Calculated properties

rhombohedral CdSeTeZn(011̄8) (R3m) / r2SCAN+rVV10 / surface energy γ 0.46 J m-2
tetragonal Cd₂Hg₂Se₅Zn (I4̄m2) / G0W0@r2SCAN / calculated difference between the direct and fundamental G0W0 band gaps without excitonic effects 0.00 eV
cubic PtTi₆Zn (Pm3̄) / r²SCAN / G-modulus 58 GPa / elastic modulus (E) 152 GPa
V2Ni9Cu (P4/mmm) / r²SCAN / heat of formation -0.14 eV/atom
orthorhombic Cu₂Ho₂Sn (Cmmm) / HSE06 (remark: 4f levels left out) / calculated bandgap energy 0.00 eV
orthorhombic GeSiTh₃(131) (Cmmm) / r²SCAN / E_vac − EF 3.18 eV
monoclinic P₂Pd₃Sr(001) (C2/m) / BEEF-vdW, on RPBE's structures / E_ads(H) from BEEF-vdW -0.15 eV
CoPtO2 (R-3m) / r2SCAN+rVV10 / G-modulus 119 GPa / elastic modulus (E) 311 GPa
orthorhombic AsCaLi(210) (Pnma) / r2SCAN+rVV10 / VBM depth below vacuum 4.29 eV
tetragonal triiron phosphide (I4̄), u: 6.6, double counting: fixed, bands: r2scan, kelvin: 300 / r2SCAN+DMFT at 300 K with U = 6.6 eV and a fixed double counting, paramagnetic / DMFT bandgap Eg in the PM phase 0.0 eV / maximum persistent local moment μ_loc (one Cartesian component, paramagnetic DMFT) 1.04 μB / largest single-axis instantaneous local moment from dynamical mean-field theory 2.09 μB
double perovskite InO₆OsSr₂ / r²SCAN / density 7.29 g/cm³ / energy relative to the most stable decomposition products -38 meV/atom / crystal binding energy relative to isolated atoms 5.35 eV/atom
monoclinic Ag₇Hg₂Mg₃(101) (C2/m) / r²SCAN / surface energy γ 0.82 J m-2